Calculated properties

- Co2InSnO6 (space group #146): r2SCAN+U incompressibility 180 GPa
- Hf3CuZn2 (space group #123): DFT (r2SCAN) incompressibility 127 GPa
- Pb2AuI7 (space group #2): r2SCAN+rVV10 incompressibility 18 GPa
- Pd4Ag3Al (space group #139): DFT (r2SCAN) incompressibility 145 GPa
- LuCoGa5 (space group #123): DFT (r2SCAN) incompressibility 101 GPa
- Hf3Ir3GaGe2 (space group #189): DFT (r2SCAN) incompressibility 213 GPa
- La4Pd12Sn (space group #229): DFT (r2SCAN) incompressibility 119 GPa
- Ca2NiPdZn (space group Imm2): DFT (r2SCAN) incompressibility 67 GPa
- Sc4IrCu2Ga (space group #166): DFT (r2SCAN) incompressibility 109 GPa
- ScFe3Si2 (space group P6/mmm): DFT (r2SCAN) incompressibility 151 GPa
- CaMg5In6 (space group #71): DFT (r2SCAN) incompressibility 44 GPa
- Rb4CaBr6 (space group R-3c): r2SCAN+rVV10 incompressibility 16 GPa
- NaBiCr2O8 (space group #119): DFT (r2SCAN) incompressibility 78 GPa
- Fe4TeSe3 (space group Amm2): r2SCAN+rVV10 incompressibility 26 GPa
- Ti4Mo2Si5 (space group Ibam): DFT (r2SCAN) incompressibility 183 GPa
- ordered CdSnSb0.5As1.5 (space group #5): r2SCAN+rVV10 incompressibility 54 GPa